Pb2BiTaO6 [Amm2], +1% biaxial strain in the (001) plane, other dimensions held by HSE06@PBE (remark: doubtful: the step to a band edge, which was taken from another method's bands, may not hold here) → computed bandgap energy 2.53 eV
orthorhombic CsPbBr3 [Pnma], +2.4% biaxial strain in the (001) plane, other dimensions held by PBE → computed E_g (direct) 2.940 eV
rhombohedral RhPt [No. 166], under biaxial strain of +1.6% in the (0001) plane, other dimensions fixed by PBEsol → near-Fermi-level density of states (DOS, window half-width ≈ 0.2 eV) 1.726 states/eV per atom, mean carrier speed at the Fermi energy 4.171 10⁵ m/s, E_strained − E_unstrained 14.06 meV atom⁻¹, half-trace of the in-plane stress tensor (compression negative) 9.665 GPa
TiO2-II [Pbcn], +1% biaxial strain in the (010) plane by PBEsol → E_strained − E_unstrained 2.107 meV atom⁻¹, half-trace of the in-plane stress tensor (compression negative) 3.632 GPa
cubic PdHf2 [No. 225] by PBE → near-Fermi-level density of states (DOS, window half-width ≈ 0.2 eV) 1.529 states/eV per atom, mean carrier speed at the Fermi energy 2.929 10⁵ m/s
trigonal SbTe [No. 164] by rVV10 → V/N 33.9 Å³/atom
GdRu2 [Fd-3m], -2.4% biaxial strain in the (001) plane by WC → net spin moment 2.24 Bohr magnetons per atom [expt.: unstrained GdRu2 (phase not stated): saturation moment per atom 2.12 μB]
KYAg8 [C2/m], -1.5% biaxial strain in the (001) plane by PBEsol → near-Fermi-level density of states (DOS, window half-width ≈ 0.2 eV) 0.346 states/eV per atom